Simulation summary

| Crystal | Case | Method | Remark | ¹⁷O quadrupole coupling constant (C_Q) [MHz] | η$_Q$ |
|---|---|---|---|---|---|
| amorphous InGaZnO$_4$ | O atom (bonded to 2 In and 1 Ga; 3.51 Å from the defect) at an O vacancy holding two H (charge 0; as two H on metals; the missing O was bonded to 3 In and 1 Zn; nearest metals In at 1.8 Å, Zn at 2.0 Å, In at 2.2 Å, In at 2.6 Å and Ga at 3.5 Å) | r2SCAN | such values missed their lab check; a learned potential made the glass; includes a lasting rearrangement of the glass | 5.89 | 0.21 |